Simulation summary

With mBEEF, we obtain for a (100)-oriented surface of YbMn2Ge2 [I4/mmm] (7.8 Å film) (remark: 4f moments left out) a magnetic moment of 1.22 μ_B/atom.
Calculations on Co2Pd6Ni [Fmmm] with DFT (LDA) yield a magnetic moment of 0.75 μ_B/atom.
With DFT-PBEsol, we obtain for V5CrPd2 [P-4m2] a magnetic moment of 0.06 μ_B/atom.
Calculations on MnCoAl [P4/nmm] with DFT (r2SCAN) yield a magnetic moment of 0.63 μ_B/atom.
Calculations on a (10-11)-oriented surface of cobalt(II) antimonate [P-31m] (9.4 Å film) with DFT (r2SCAN) (remark: not the ground state) yield a magnetic moment of 0.33 μ_B/atom.
With DFT (r2SCAN), we obtain for CoPt2Cu [R3m] a magnetic moment of 0.59 μ_B/atom.
Calculations on a (110)-oriented surface of CrTaC2 [P4/mmm] (8.6 Å film) with v2-sregTM (remark: doubtful) yield a magnetic moment of 0.46 μ_B/atom.
With HISS, we obtain for a (100)-oriented surface of Tl2MnSiSe4 [I-42m] (11.9 Å film) (remark: not the ground state) a magnetic moment of 0.62 μ_B/atom.
With DFT-PBEsol, we obtain for Co8Pt [I4/mmm] a magnetic moment of 1.51 μ_B/atom.
Calculations on Fe3Co2Pd [P4/mmm] with PBEsol+SOC yield a magnetic moment of 1.99 μ_B/atom.
Calculations on a (10-10)-oriented surface of PrAgPb [P6_3mc] (8.4 Å film) with PBEsol+SOC (remark: not the ground state) yield a magnetic moment of 0.76 μ_B/atom.
With vdW-DF-cx, we obtain for a (100)-oriented surface of rutile chromium(IV) oxide [P4_2/mnm] (11.0 Å film) a magnetic moment of 0.67 μ_B/atom.
With TM, we obtain for Heusler MnRu2Sb a magnetic moment of 1.01 μ_B/atom.
Calculations on the (010) surface of RuNiCu [Imm2] (9.0 Å film) with DFT-PBEsol yield a magnetic moment of 0.33 μ_B/atom.
Calculations on a film with its surfaces parallel to the (10-11) planes of Fe3Ga2 (about 8 Å thick) with hybrid DFT (HSE06) yield a magnetic moment of 1.60 μ_B/atom.
With hybrid DFT (HSE06), we obtain for a (100)-oriented surface of Rb2VCl3F [Immm] (6.3 Å film) (remark: not the ground state) a magnetic moment of 0.43 μ_B/atom.
Calculations on a 2D sheet of NbCrS5 [P2_1/m] (2 layers) with r2SCAN+rVV10 yield a magnetic moment of 0.37 μ_B/atom.
Calculations on Fe6Cr2MoMn3 [Immm] with DFT (r2SCAN) (remark: doubtful) yield a magnetic moment of 1.43 μ_B/atom.
Calculations on a (110)-oriented surface of ScNbCo2 [P4/mmm] (4.3 Å film) with DFT (LDA) yield a magnetic moment of 0.00 μ_B/atom.
Calculations on a (101)-oriented surface of RbMnP [P4/nmm] (14.5 Å film) with DFT (LDA) yield a magnetic moment of 0.66 μ_B/atom.
With DFT (r2SCAN), we obtain for a (100)-oriented surface of YFeSi [P4/nmm] (6.0 Å film) a magnetic moment of 0.72 μ_B/atom.
Calculations on UAl3 [Pm-3m] with hybrid DFT (HSE06) (remark: not the ground state) yield a magnetic moment of 0.72 μ_B/atom.
With HSEsol, we obtain for a (101)-oriented surface of Co3Si [I4/mcm] (8.0 Å film) a magnetic moment of 1.25 μ_B/atom.
With hybrid DFT (HSE06), we obtain for a (11-20)-oriented surface of CrTiHfN3 [P3m1] (7.7 Å film) (remark: not the ground state; doubtful: the cells may be in different spin or electronic states, so their differences needn't come from the stated change) a magnetic moment of 0.56 μ_B/atom.
Calculations on MnFeGe [Cmcm] with DFT (r2SCAN) (remark: doubtful: this method may have relaxed the cell to another structure than the given one) yield a magnetic moment of 1.77 μ_B/atom.
Calculations on La4MoSeS2Te8 [Cm] with r2SCAN+D3(BJ) yield a magnetic moment of 0.10 μ_B/atom.
Calculations on a (010)-oriented surface of Ga2V2O7 [C2/m] (12.8 Å film) with DFT-PBEsol yield a magnetic moment of 0.18 μ_B/atom.
With AM05, we obtain for a (010)-oriented surface of LaCrS3 [Pnma] (7.5 Å film) a magnetic moment of 0.60 μ_B/atom.
Calculations on a (100)-oriented surface of HfCo4As2 [P4_2/mnm] (7.0 Å film) with DFT (r2SCAN) yield a magnetic moment of 1.01 μ_B/atom.
With DFT (LDA), we obtain for the (10-10) surface of PtNi3 [R-3m] (5.3 Å film) a magnetic moment of 0.63 μ_B/atom.
With HISS, we obtain for a film with its surfaces parallel to the (100) planes of SrMg2Ir2 (about 11 Å thick (on the ordered crystal's own axes), with Co for the outermost Ir) a magnetic moment of 0.27 μ_B/atom.
Calculations on ReAu5 [Amm2] with hybrid DFT (HSE06) yield a magnetic moment of 0.46 μ_B/atom.